Computed values

[r2SCAN] FeCo10B3 (space group Fm-3m): largest atomic magnetic moment = 3.12 Bohr magnetons, net magnetization = 1.47 T, absolute spin polarisation at the Fermi level = 68 %, min(E_non-FM) − E_FM = 96 meV per magnetic atom
[r2SCAN] NaLi2B3C3 (space group Pnma): average volume per atom = 8 Å³/atom
[r²SCAN+U] trigonal Lu2CuFeO5 (lutetium copper iron oxide) (space group P31m): average volume per atom = 13 Å³/atom
[r2SCAN] orthorhombic Co2PdAuGe2 (cobalt palladium gold germanide) (space group Amm2): shear modulus μ = 40 GPa, Young's modulus = 111 GPa